PBE0-D3(BJ)//ωB97X-D3(BJ) predicts that the gas-phase ion-pair formation e⁻ + SiMe3(OH) → SiMe3⁺ + OH⁻ + e⁻ (remark: not checked against measurements) has a 0 K thermochemical threshold energy of 10.01 eV.
DFT-r2SCAN predicts that a Si monovacancy (V_Si) in 3C-SiC (in its lowest form at each charge) (remark: the spin is unsure; not checked against measurements) has a lowest eigenvalue of the elastic dipole tensor in charge state 0 (positive for lattice expansion) of 3.1 eV, a second-largest principal component of the elastic dipole tensor for charge state 0 (positive if the defect expands the lattice) of 5.6 eV and an elastic dipole tensor, max. principal value (q = 0, > 0 for expansion) of 5.6 eV.
r2SCAN+rVV10 gives Ti(OMe)4 adsorbed on α-cristobalite SiO2(101) with 4.9 single silanols per nm² (coverage 0.61 per nm², intact) a substrate deformation energy E_def,sub of 0.36 eV, a deformation energy of the adsorbate of 0.14 eV, an adsorbate-slab interaction energy, excluding deformation energies of -1.71 eV and a nonlocal vdW term of the adsorption energy of -0.43 eV.
DD-r2SCAN gives a F interstitial defect (Fᵢ) in monoclinic ZrO₂ [P2₁/c] (net spin 2 μB at charge +1 and 1 μB at charge 0, in a metastable form at charge +1) (remark: the same atoms are lower as another defect; the carrier changes its orbital on the way; the host also self-traps holes; from an extrapolated curve; such barriers missed their lab check, and real ones can be far lower) a classical barrier for hole capture at charge state 0 (configuration-coordinate diagram) of 0.05 eV.